DFT results

At the transition-state theory on r2SCAN+rVV10 level, the reaction Si-O + HCl → Si-Cl + H-O of one molecule with one Si-O bond in Al<sub>2</sub>SiO<sub>5</sub> in the amorphous state (at one 1.63 Å bond picked as typical, with the attacked Si bonded to 4 O, and the leaving O to 2 Si at an angle of 137° to the bond) (remark: not checked against measurements; a learned potential made the glass; other bonds change too; may be several orders of magnitude too high; the search is unsure in glasses with a metal; no tunnelling or back reaction) shows a decadic logarithm of the rate coefficient in s⁻¹ for a molecule in the site neighbouring the bond at 25 °C of -13.8.